Computed values

Compound, Space group, Case, Theory, Nucleus-to-nucleus film thickness excluding hydrogen atoms [Å], Shortest distance between non-H atoms [Å]
hexagonal diamond Si(0001) surface, "P6_3/mmc, No. 194", "hydrogen-terminated film, 6.3 Å thick", PBEsol, 3.901, 2.340
SiGe, Ama2, "(100) surface, 3.9 Å film, hydrogen-capped", r2SCAN, 1.958, 2.342